We ran DFT-r2SCAN on an In atom (neighbours O at 2.04, 2.05, 2.17, 2.35 and 2.52 Å; nearest metal Zn at 3.05 Å; 2.82 Å from the defect) at an O vacancy (charge +1; the missing O was bonded to 3 In and 1 Ga; nearest metals Ga at 2.2 Å, In at 2.3 Å, In at 2.4 Å, In at 2.8 Å and In at 3.0 Å) in InGaZnO4 (amorphous, low density, 5.53 g/cm³) (remark: not checked against measurements; a learned potential made the glass; this method's Ga and In couplings were 30 to 70% too small in two measured radicals; the isotropic part lacks core polarization; this form is never the stable one in HSE06) and found that its isotropic part of the ¹¹⁵In hyperfine tensor is 25.0 MHz, its smallest-magnitude eigenvalue of the In-115 hyperfine matrix is 8.0 MHz, its principal hyperfine parameter Aii of ¹¹⁵In (second largest in magnitude) is 12.0 MHz and its strongest principal hyperfine coupling to the indium-115 nucleus is 56.0 MHz.